one NH3 molecule on free-standing nanoporous graphene (one C6 ring removed, 6 pore-edge C atoms replaced by O)
functional: RPBE-D3(0) on r²SCAN+rVV10 geometries
remark: r2SCAN+rVV10 missed its lab check on the few such cases measured; partly strain, at r2SCAN+rVV10's lattice constant
relative energy of the membrane-crossing TS (free gas + sheet = 0): 0.412 eV
ΔE‡ for passage through the sheet from the physisorption well: 0.62 eV

single HF molecule on a free-standing h-BN monolayer with a pore formed by removing one six-membered ring and passivating each of the 6 edge atoms with one H
functional: RPBE-D3(0) on r²SCAN+rVV10 geometries
remark: r2SCAN+rVV10 missed its lab check on the few such cases measured; partly strain, at r2SCAN+rVV10's lattice constant
relative energy of the membrane-crossing TS (free gas + sheet = 0): 0.40 eV
ΔE‡ for passage through the sheet from the physisorption well: 0.68 eV

single Ar atom on freestanding graphene with a pore formed by removing one C₆ ring and replacing the 6 edge atoms with O
functional: RPBE-D3(0) on r²SCAN+rVV10 geometries
remark: r2SCAN+rVV10 missed its lab check on the few such cases measured; partly strain, at r2SCAN+rVV10's lattice constant
relative energy of the membrane-crossing TS (free gas + sheet = 0): 0.58 eV
ΔE‡ for passage through the sheet from the physisorption well: 0.67 eV

one Ne atom on free-standing graphene with a divacancy whose 4 rim atoms are replaced by O
functional: r²SCAN+rVV10
remark: r2SCAN+rVV10 missed its lab check on the few such cases measured
relative energy of the membrane-crossing TS (free gas + sheet = 0): 2.59 eV
E(physisorbed system) − E(clean surface) − E(free adsorbate): -0.075 eV
ΔE‡ for passage through the sheet from the physisorption well: 2.66 eV

one neon atom on suspended defect-free monolayer 1H-WS2
functional: r²SCAN+rVV10
remark: r2SCAN+rVV10 missed its lab check on the few such cases measured
relative energy of the membrane-crossing TS (free gas + sheet = 0): 8.91 eV
E(physisorbed system) − E(clean surface) − E(free adsorbate): -0.054 eV
energy at the in-pore minimum relative to the free gas: 8.85 eV
ΔE‡ for passage through the sheet from the physisorption well: 8.96 eV
overall permeation barrier measured from the well inside the opening: 0.062 eV

one He atom on free-standing monolayer 1T-HfS2 with one S vacancy in the upper face
functional: rev-vdW-DF2 on r²SCAN+rVV10 geometries
remark: r2SCAN+rVV10 missed its lab check on the few such cases measured; partly strain, at r2SCAN+rVV10's lattice constant
relative energy of the membrane-crossing TS (free gas + sheet = 0): 2.22 eV
barrier to pass through the sheet from its physisorption well on the upper side: 2.25 eV

single Kr atom on pristine freestanding graphene
functional: rev-vdW-DF2 on r²SCAN+rVV10 geometries
remark: r2SCAN+rVV10 missed its lab check on the few such cases measured; bonds of the sheet break open; partly strain, at r2SCAN+rVV10's lattice constant
relative energy of the membrane-crossing TS (free gas + sheet = 0): 18.55 eV
ΔE‡ for passage through the sheet from the physisorption well: 18.67 eV

one Xe atom on free-standing monolayer h-BN with a four-atom hole (one N and its three neighbours) whose 6 rim atoms are replaced by O
functional: rev-vdW-DF2 on r²SCAN+rVV10 geometries
remark: r2SCAN+rVV10 missed its lab check on the few such cases measured; partly strain, at r2SCAN+rVV10's lattice constant
relative energy of the membrane-crossing TS (free gas + sheet = 0): 3.06 eV
ΔE‡ for passage through the sheet from the physisorption well: 3.23 eV

one Ne atom on free-standing monolayer 1H-MoS2 with one S vacancy in the upper face
functional: RPBE-D3(0) on r²SCAN+rVV10 geometries
remark: r2SCAN+rVV10 missed its lab check on the few such cases measured; partly strain, at r2SCAN+rVV10's lattice constant
relative energy of the membrane-crossing TS (free gas + sheet = 0): 8.64 eV
barrier to pass through the sheet from its physisorption well on the upper side: 8.69 eV

one He atom on free-standing monolayer 1H-WSe2 with two Se vacancies, one in each face and as close as they can be
functional: RPBE-D3(0) on r²SCAN+rVV10 geometries
remark: r2SCAN+rVV10 missed its lab check on the few such cases measured; bonds of the sheet break open; partly strain, at r2SCAN+rVV10's lattice constant
relative energy of the membrane-crossing TS (free gas + sheet = 0): 4.36 eV
ΔE‡ for passage through the sheet from the physisorption well: 4.40 eV

one He atom on free-standing monolayer h-BN with a four-atom hole (one N and its three neighbours) whose 6 rim atoms each carry one H
functional: RPBE-D3(0) on r²SCAN+rVV10 geometries
remark: r2SCAN+rVV10 missed its lab check on the few such cases measured; partly strain, at r2SCAN+rVV10's lattice constant
relative energy of the membrane-crossing TS (free gas + sheet = 0): 0.24 eV
ΔE‡ for passage through the sheet from the physisorption well: 0.269 eV

one He atom on free-standing graphene with a Stone-Wales defect
functional: rev-vdW-DF2 on r²SCAN+rVV10 geometries
remark: r2SCAN+rVV10 missed its lab check on the few such cases measured; partly strain, at r2SCAN+rVV10's lattice constant
relative energy of the membrane-crossing TS (free gas + sheet = 0): 5.34 eV
ΔE‡ for passage through the sheet from the physisorption well: 5.36 eV